| crystal | system | theory | remark | result |
|---|---|---|---|---|
| loss of one H atom from adsorbed CH3CH2CH2CH2 to the Al/Rh-terminated RhAl(110) surface, leaving CH3CH2CH2CH* and H* | - | r2SCAN+rVV10//rev-vdW-DF2 | the same calculation in rev-vdW-DF2 missed its lab check | forward activation barrier from the adsorbed reactant 0.68 eV |
| AlF* + H* → Al* + HF* on the Mo(321) surface | - | RPBE//rev-vdW-DF2 | - | energy barrier measured from the isolated adsorbed reactants 2.15 eV |
| baddeleyite-type HfO2 | F-for-O substitution (FO), threefold O site, charge +1 | DFT (r2SCAN) | - | off-centre shift of fluorine relative to the lattice site 0.06 Å |
| polar orthorhombic ZrO2 (space group 29) with cation-site Fe at 18.8% and compensating O vacancies on 4.69% of the O sublattice | stress-free, one quasi-random Zr26Fe6O61 cell, single domain, axis 1 the long one and 3 along the polarization as counted from fluorite | hybrid DFT (HSE06) | not checked against measurements | C44 67 GPa; C55 35 GPa; C66 77 GPa |